crystal & symmetry & functional & result \\
\hline
Mg$_{3}$CaSi$_{4}$O$_{12}$ & C2 & HSE06 & calculated smallest direct gap 6.74 eV \\
ZnInPTe & R3m & HSE06 & calculated smallest direct gap 1.33 eV \\
Ga$_{3}$Ba$_{3}$N$_{5}$ & C2/c & HSE06 & calculated smallest direct gap 2.59 eV; calculated energy gap including spin-orbit interaction 2.55 eV \\
HfMgN$_{2}$ & I4$_{1}$/amd & r²SCAN & calculated smallest direct gap 1.19 eV \\